According to RPBE ΔSCF on r2SCAN+rVV10 geometries, a surface Co atom (bonded to 9 Co, and to W of the adsorbate; 0.2 Å below the adsorbate-free surface's top heavy atom) beside reacted WCl6 (split into Cl4W (on Co) and 2 × Cl (on Co)) on clean Co(0001) (coverage 1.19 per nm²) (remark: its lab check passed, but had no case like this; its calibration, in a metal, may not carry over; other products may be lower; about the mean of a spin-split line) has a core-level Co 2p3/2 binding energy (from the Fermi level, calibrated to one measured line) of 778.63 eV.

At the PBEsol ΔSCF on r2SCAN+rVV10 geometries level, a surface Co atom (bonded to 7 Si, and to P of the adsorbate; 0.2 Å below the adsorbate-free surface's top heavy atom) beside intact adsorbed PCl3 on uncovered (111) face of CoSi2 with a terminal silicon–cobalt–silicon trilayer (coverage 0.91 per nm²) (remark: its lab check passed, but had no case like this; its calibration, in a metal, may not carry over; at best metastable, as a reacted form is lower) shows a core-level Co 2p3/2 binding energy (from the Fermi level, calibrated to one measured line) of 778.76 eV.